DFT results

Task: estimate the r2SCAN result for Ba3Zn2In (P4/mmm).
Answer: mean Bader basin volume (Ba) 31.4 Å³, mean Bader basin volume (Zn) 37.2 Å³ and mean Bader basin volume (In) 44.5 Å³

Q: What does r²SCAN+rVV10 give for CeRb₂Cl₄F₂ (C2/m)?
A: The mean Bader basin volume (Rb) is 27.3 Å³, the mean Bader basin volume (Ce) is 16.9 Å³, the mean Bader basin volume (Cl) is 32.3 Å³ and the mean Bader basin volume (F) is 17.8 Å³.